Task: estimate the rSCAN result for orthorhombic Ge6 Pb1 Si1 in Amm2 (remark: doubtful: it includes the strain energy of another functional's geometry).
Answer: energy of mixing from SiGe3 and PbGe3 in the Cmcm structure 56.57 meV/atom